Calculated properties

According to rev-vdW-DF2//r²SCAN+rVV10, the etch step (*Ge)GeBr3 + Br2(g) → *GeBr + GeBr4(g) (Br2 breaking the last Ge-Ge back bond; once the site has reacted with 2 HBr) on Ge(111), with one H on each top Ge atom (1.25 nm² cell) (remark: not checked against measurements) has an adsorption energy before reaction (negative if bound) of -0.49 eV and a reaction energy (from the separated reactants to the separated products) of -1.59 eV.

At the r²SCAN+rVV10 level, the etch step (*Si)(*SiH)2SiBr + Br(g) → (*SiH)2SiBr2 + *Si• (Br• breaking the Si-Si back bond) on H-terminated Si(110) with one H per top-layer Si atom (A = 1.25 nm² per surface cell) (remark: not checked against measurements; without the halogen atom's spin-orbit coupling) shows an adsorption energy before reaction (negative if bound) of -0.51 eV and a reaction energy (from the separated reactants to the product) of -1.11 eV.

At the rev-vdW-DF2//r²SCAN+rVV10 level, the reaction O-AlMe(OiPr)* + H2 → O-AlH(OiPr)* + CH4 (co-reactant's ligand exchange; following O-H* + AlMe2(OiPr) → O-AlMe(OiPr)* + CH4; the grafted Al is bonded to one O and one OH of the surface) on α-cristobalite SiO2(101) surface with 4.9 single silanol groups/nm² (lateral cell size 1.63 nm²) (remark: not checked against measurements) shows an adsorption energy before reaction (negative if bound) of -0.07 eV, a reaction energy (from the separated reactants to the separated products) of -0.17 eV, a reaction energy (from the separated reactants to the adsorbed products, before desorption) of -0.32 eV and a desorption energy of the gaseous product of 0.16 eV.

According to rev-vdW-DF2//r²SCAN+rVV10, the reaction O-H* + Si2Cl6 → O-Si(SiCl3)Cl2* + HCl (first ligand exchange; SiCl3 = trichlorosilyl) on OH/NH-terminated β-Si3N4(0001) (6.0 and 6.0 nm⁻², respectively) (lateral cell size 1.50 nm²) (remark: not checked against measurements; a more strongly bound state lies off this path; the gas binds more strongly elsewhere, from where a barrier would be higher) has an adsorption energy before reaction (negative if bound) of -0.40 eV.